Simulation summary

perturbation theory for the dielectric response (r²SCAN) run on BaCdS2 in Pnma, orthorhombic finished: optical dielectric constant entering the Fröhlich polaron model = 5.52